Task: estimate the GGA-PBEsol result for Br1 Ca1 Cl2 Cs1 (space group No. 123) (remark: doubtful: it includes the strain energy of another functional's geometry).
Answer: mixing enthalpy with respect to Pm3̄m CsCaBr₃ and Pm3̄m CsCaCl₃ 2.593 meV atom⁻¹